According to r2SCAN+rVV10 with HSE06 band edges, monolayer SnSe<sub>2</sub> stacked on monolayer HfS<sub>2</sub> has an electron barrier from the lower sheet into the upper of -0.197 eV.